Computed values

With GGA-PBE, we obtain for the (11-20) surface of LiNbO2 (P63/mmc) (7.3 Å film) a surface energy per unit area of 2.13 J/m².
With GGA-PBEsol, we obtain for the (10-10) face of Re2Hf (P63/mmc, no. 194) (13.6 Å thick film) a surface energy per unit area of 3.08 J/m².
Calculations on the (0001) surface of Nb2Mn (P-3m1) (8.5 Å film) with DFT-LDA (remark: doubtful: it includes the strain energy of another functional's geometry) yield a surface energy per unit area of 2.57 J/m².
Calculations on the (11-20) face of AlZnSrSi2 (P3m1, no. 156) (4.2 Å thick film) with SevenNet-l3i5 (machine-learned potential) yield a surface energy per unit area of 0.81 J/m².
With GGA-PBE, we obtain for the (001) face of rock-salt LuN (11.7 Å thick film) (remark: doubtful: it includes the strain energy of another functional's geometry) a surface energy per unit area of 1.15 J/m².
With PET-OMAD-S (machine-learned potential), we obtain for the (100) face of Ti2SeS (Imm2, no. 44) (5.0 Å thick film) a surface energy per unit area of 1.42 J/m².
Calculations on the (11-20) face of FeLiSSe (P3m1, no. 156) (5.3 Å thick film) with DFT-LDA (remark: doubtful) yield a surface energy per unit area of 0.40 J/m².
With PET-OMAD-S+D3(BJ) (machine-learned potential), we obtain for the (0001) face of ilmenite-type SnMgO3 (14.1 Å thick film) a surface energy per unit area of 1.37 J/m².
With GGA-PBEsol, we obtain for the (11-20) surface of BeMgO2 (P3m1) (9.1 Å film) (remark: doubtful: it includes the strain energy of another functional's geometry) a surface energy per unit area of 0.96 J/m².
With PET-MAD-S 1.6 (machine-learned potential), we obtain for the (11-20) face of AlGa2As2Sb (P3m1, no. 156) (6.3 Å thick film) a surface energy per unit area of 0.69 J/m².
With GGA-PBE, we obtain for the (010) face of IrTiO4 (Cmmm, no. 65) (6.5 Å thick film) (remark: doubtful: it includes the strain energy of another functional's geometry) a surface energy per unit area of 0.77 J/m².
With MACE-MPA-0 (machine-learned potential), we obtain for the (010) face of MoW2Si6 (Fmmm, no. 69) (3.9 Å thick film) a surface energy per unit area of 2.18 J/m².